compound	space group	system	theory	remark	result
ferroelectric o-phase (Pca21) ZrO2 (001) layer between two grounded Ti (0001) contacts	-	8-cation-layer monodomain film, sharp interfaces, hcp Ti electrodes strained to the film lattice, P referenced to cubic fluorite	RPBE on r2SCAN+rVV10 geometries	not checked against measurements; the film became distorted at an interface	out-of-plane electric field Ez inside the film (negative if antiparallel to P) -0.3 MV/cm
Sb single atom on pristine 1H-phase MoTe2 monolayer, free-standing	-	-	HSE06+rVV10 on r2SCAN+rVV10 geometries	not checked against measurements	through-plane migration barrier across the sheet from the landing site 2.40 eV
Si-O bond breaking by acid hydrolysis (H3O⁺, aqueous) in the Si(OSiH3)2(OCH3)-OSiH3 cluster model of SiO2	-	with 3 extra explicit water molecules and 1 M etchant, via an associative route	ωB97M-V/C-PCM//B3LYP-D4	this method missed its lab check; probably too high, as the hydronium must stay beside the bond	largest free energy barrier at 25 °C measured from the reactants or any preceding minimum 92.1 kJ mol⁻¹; log10 of the per-bond transition state theory rate in s⁻¹ at 25 °C in 1 M etchant -3.3
gas-phase dissociative ionization e⁻ + Zr(MeCp)2Me → Zr(MeCp)2⁺ + CH3 + 2 e⁻	-	-	B2GP-PLYP-D3(BJ)//ωB97X-D3(BJ)	not checked against measurements	minimum energy thermochemically required for the reaction at 0 K 8.00 eV
initially bare amorphous InGaZnO4, after replacing 6.0 O per nm² by 2 Br each	-	1.16 nm² cell	RPBE//r2SCAN+rVV10	a rebuilt layer, which a real surface needn't reach; one patch of a glass that a learned potential made	ΔV_vac relative to the unmodified surface, referenced to the bulk-like potential in the slab interior 0.65 eV
Gd-doped wurtzite GaN with Gd on 33.3% of cation sites	-	(0001) epitaxial film, 0% biaxial strain, alloy modeled by one Ga32Gd16N48 SQS	PBEsol	not checked against measurements	stiffened longitudinal acoustic velocity along c 5.73 km s⁻¹
AlMe2Cl adsorbed on GaAs(100)-(2×2), ending in As dimers with one H each	-	coverage 0.78 per nm², intact	r2SCAN+rVV10	not checked against measurements; counts from the monomer, though the vapour can be largely dimers	adsorption energy, negative when adsorption is favourable -1.13 eV
the gas-phase dissociative ionization e⁻ + SiEt(OMe)2 → SiEt(OMe) + OCH3⁺ (rearranged) + 2 e⁻	-	-	PBE0-D3(BJ)//ωB97X-D3(BJ)	not checked against measurements	minimum energy thermochemically required for the reaction at 0 K 10.68 eV
bare TiN(100)	-	reaction Ru(tmm)(CO)3 → Ru(tmm)(CO)2* + CO* (Ru(tmm)(CO)3 = tricarbonyl(trimethylenemethane)ruthenium) at a full inhibitor layer of butanal (bound by butanal → C4H7O* + ½ H2; 5.6 per nm²), less one molecule per cell,, 1.78 nm² cell	optB88-vdW//r2SCAN+rVV10	not checked against measurements	TS energy relative to separated reactants 1.82 eV; activation barrier relative to the adsorbed state 2.47 eV; ΔE‡ shift of the TS level by the inhibitor (inhibited − uninhibited, best site on each) 2.40 eV; ΔE_rxn (separated reactants → adsorbed products) 0.44 eV
(0001) surface of AlN with 3/4 of the first-layer aluminum atoms bonded to NH2 and 1/4 to NH3	-	etch step *Al + *NH2 + HCl(g) → *Al-Cl + NH3(g) (HCl turning NH2 into NH3), supercell cross-section 1.00 nm²	HSE06-D3(BJ)//r2SCAN+rVV10	not checked against measurements; a higher saddle may lie on the way; a lower path may exist; the polar slab has an unscreened field; the saddle covers only a later part of the step; the saddle covers only part of the step; the saddle may be that of another motion	activation energy of the reverse reaction starting from the adsorbed products 1.39 eV
anatase polymorph of TiO2	-	(001) film, +0.5% epitaxial strain, I41/amd phase, ideal anatase axes, a ≤ b	r2SCAN+rVV10	not checked against measurements	a-axis lattice constant 3.794 Å; unit cell parameter b 3.794 Å; lattice constant c 9.459 Å; V per formula unit 34.04 Å³
zircon-type HfSiO4	-	V_Si, charge 0, spin 1, about C1 symmetry, nucleus: Hf with 8 O at 1.97 to 2.36 Å, 4.19 Å from the atom with the most spin	r2SCAN on HSE06 geometries	a lower, rearranged state exists; the state is in doubt; the isotropic part lacks core polarization	¹⁷⁷Hf Fermi contact hyperfine interaction 7.74 MHz; axial part (A∥ − A_iso)/2 of the ¹⁷⁷Hf hyperfine tensor 0.80 MHz
W	Im-3m	free-standing 0.47 nm diameter [111] nanowire, 3 atoms per repeat	r2SCAN	magnetic here, unlike the bulk, perhaps spuriously; functionals differ widely on its moments; another spin state competes	maximum atomic magnetic moment 0.31 μB; summed site magnetic moments Σm_i per 3-atom cell 0.93 μB
amorphous In-Ga-Zn oxide (In:Ga:Zn = 10:1:1)	-	O atom (bonded to 3 In and 1 Ga; 2.68 Å from the defect) at interstitial H (charge +1; as a hydroxyl; nearest metals In at 2.5 Å, In at 2.6 Å, In at 2.7 Å, In at 2.9 Å and In at 3.1 Å)	r2SCAN	such values missed their lab check; a learned potential made the glass; includes a lasting rearrangement of the glass	¹⁷O QCC (C_Q) -2.18 MHz; asymmetry ηQ of the quadrupole coupling tensor 0.68
P–Xe pair (neutral atoms, isolated)	-	energies in the center-of-mass system, collision at zero impact parameter, lowest state found	scalar-relativistic ωB97M-V	not checked against measurements	internuclear separation at closest approach for E = 1 eV 2.692 Å; internuclear separation at closest approach for E = 3 eV 2.080 Å; internuclear separation at closest approach for E = 10 eV 1.740 Å; internuclear separation at closest approach for E = 30 eV 1.454 Å; internuclear separation at closest approach for E = 100 eV 1.127 Å; internuclear separation at closest approach for E = 300 eV 0.831 Å
SiClI3 adsorbed on Si-terminated t-WSi2(112)	-	-	rev-vdW-DF2	an adsorbate has partly split	shortest Cl–Si bond length between adsorbate and surface 2.17 Å; shortest I–Si bond length between adsorbate and surface 2.57 Å; Cl-Si bond length of the adsorbed species 2.64 Å; maximum Si-I bond length within the adsorbate 2.90 Å
S on the Al site at the Σ3 (111)[1-10] symmetric tilt grain boundary of CsCl-type NiAl	-	segregant areal density 7.04 nm^-2	LAK + Landauer transport	the same calculation in r2SCAN missed its lab check on pure metals' clean boundaries; the solute changed the boundary's structure; may not be converged	solute contribution to the specific grain boundary resistance 1.22 fΩ m²; areal resistance 1.93 fΩ m²; 1 − T̄ (T̄ = mean electron transmission probability) 67.6 %; Landauer conductance divided by cross-sectional area 0.3494 ×10¹⁵ S/m²
interstitially incorporated Rh in amorphous Al2O3	-	net charge 0, mean of per-cell minimum-energy sites	PBEsol on r2SCAN geometries	not checked against measurements; a learned potential made the glass	E_sol (ref. bulk Rh) 3.57 eV; E_sol (ref. free Rh atom) -3.10 eV
a-Si:H (10% H, H12Si108 cell)	-	one H2 molecule, at one cell's bottleneck, in a ring of 15 Si atoms, centred 1.4 Å from the nearest atom of the undisturbed glass, closest contact H to H 1.62 Å, at the transition state	r2SCAN+rVV10	a learned potential made the glass; for the intact gas, which may also react with the glass	highest harmonic frequency of the guest (host atoms fixed) 4300 cm^-1; rigid-host harmonic frequency ω of guest mode 2 (in descending order of frequency) 770 cm^-1; guest harm. vib. freq. (3rd highest, glass fixed) 470 cm^-1; 4th highest harmonic frequency of the guest (host atoms fixed) 250 cm^-1
Ni2YGe2	I4/mmm, tetragonal	-	r2SCAN + Boltzmann transport	this method missed its lab check	ρa(373 K), phonon-limited 37.5 μΩ·cm; ρph along the c axis at 373 K 19.4 μΩ·cm; direction-averaged phonon-limited resistivity at 373 K 28.6 μΩ·cm
diamond cubic Si	Fd-3m	C on Si's site next to a vacancy of Si, charge -2, C1 but nearly Cs symmetry, local vibrational mode: the 2nd highest of 2	PBEsol at r2SCAN's lattice	the ground state's spin is unsure	harmonic vibrational frequency (64-site supercell, single k-point) 744 cm^-1
monoclinic HfO2	P21/c	Re on Hf's site, net spin 2 μB at charge +1 and 3 μB at charge 0	r2SCAN	-	mass-weighted atomic displacement between the relaxed +1 and 0 charge states 4.05 amu^½ Å; largest shift in atomic position between the relaxed +1 and 0 charge states 0.37 Å
reaction Mo((CH3)3CN)2* → Mo(CH3C(CH2)(CH3)N)((CH3)3CN)* + H* on Si-terminated hexagonal MoSi2(10-11)	-	-	optB88-vdW//rev-vdW-DF2	the same calculation in rev-vdW-DF2 missed its lab check	intrinsic activation energy of the surface step, from the adsorbed reactant 1.44 eV
gas-phase ion-pair formation e⁻ + InEt3 → InEt2⁺ + C2H5⁻ + e⁻	-	-	CCSD(T)//ωB97X-D3(BJ)	not checked against measurements	minimum energy thermochemically required for the reaction at 0 K 8.40 eV
Ne–Fe pair (neutral atoms, isolated)	-	lowest state found, a positive value means Fe is the positive end of the dipole	scalar-relativistic r2SCAN	-	dipole at 2.8 Å internuclear separation -0.61 D
HfO2:Si (Pca2₁, Si on 6.25% of cation sites)	-	(001) film with εxx = εyy = -2% in the film plane, one Hf30Si2O64 SQS supercell, homogeneous reversal, former spacer layers carrying the polarization afterwards and former polar layers acting as spacers	r2SCAN+rVV10	this method missed its lab check; real films switch at far lower fields	intrinsic Ec from the steepest slope of the path (forward) 14.6 MV/cm; intrinsic coercive field from the maximum slope of the switching path, backward 14.6 MV/cm
clean CoSi2(111) surface with Si–Co–Si trilayer termination	-	surface Si atom (bonded to 3 Co and 3 Si, and to In of the adsorbate; level with the adsorbate-free surface's top heavy atom) beside intact adsorbed InCl3, surface concentration Γ = 0.91 nm⁻²	PBEsol ΔSCF on r2SCAN+rVV10 geometries	its lab check passed, but had no case like this; at best metastable, as a reacted form is lower	EB(Si 2p3/2) (EF = 0, calibrated to one experimental line) 99.03 eV; EB(Si 2p3/2) − EB(substrate Si 2p3/2) -0.55 eV
the reaction Ta(CH3)3Cl2* → Ta(CH2)(CH3)2Cl2* + H* on Si-terminated TaSi2(10-12)	-	-	RPBE//rev-vdW-DF2	the barrier may be too low, as DFT didn't follow the whole path	transition-state energy relative to the gas-phase reactant 1.43 eV
elementary step CH2C* → CH2* + C* on the Si-terminated (111) surface of C54-TiSi2	-	-	rev-vdW-DF2	not checked against measurements; the surface itself rearranges	reaction energy at infinite separation of the adsorbed species 0.05 eV
Ag_Pt in free-standing monolayer 1T-PtSe2	-	-	r2SCAN+rVV10	a lower bound, as the guest's own compounds aren't counted; not checked against measurements	formation energy of the neutral defect under Pt-rich conditions, with μ_Ag referenced to fcc Ag 2.41 eV; formation energy of the neutral defect under Se-rich conditions, with μ_Ag referenced to fcc Ag 1.35 eV
CaCu5-type Cu5La	P6/mmm, hexagonal	-	r2SCAN	not checked against measurements	percentage La s character of the projected density of states at the Fermi level 3 %; La p contribution to the projected density of states at the Fermi level 1 %; La-d fraction of the projected DOS at the Fermi energy 34 %; relative contribution of La f states to the PDOS at EF 2 %; percentage Cu s character of the projected density of states at the Fermi level 21 %; Cu p contribution to the projected density of states at the Fermi level 13 %
the intermediate in the aqueous cleavage of the Si-Si bond of SiH2(OH)-SiH2BH3⁻ (a cluster model of boron-doped silicon) by HF	-	3 further explicit waters, etchant at 1 mol/L, associative path; at this point: adduct	B3LYP-D4/C-PCM	-	interatomic distance r(Si-Si) for the bond to the departing group 2.361 Å; Si–F distance to the incoming group 1.940 Å; angle between the newly formed bond and the leaving-group bond 88 °